Simulation summary

| compound | space group | theory | remark | enthalpy of mixing ΔH_mix from the P-6m2 end members Ga2SeS and Ga2TeS [meV per atom] |
|---|---|---|---|---|
| trigonal Ga4TeSeS2 | #156 | PBE0 | doubtful: it includes the strain energy of another functional's geometry | 9.438 |